SiF4 adsorbed on Ru(0001), with a full layer of H in fcc hollows, coverage 0.99 per nm², intact by r2SCAN+rVV10 → net atoms-in-molecules (Bader) charge on the adsorbate -0.03 e, adsorbate-induced work-function shift, Δφ -0.03 eV
benzene adsorbed on TiN(111), with a full layer of NH in the places of the next N, coverage 1.08 per nm², intact by r2SCAN+rVV10 (remark: an idealized termination) → net atoms-in-molecules (Bader) charge on the adsorbate 0.01 e, adsorbate-induced work-function shift, Δφ -0.01 eV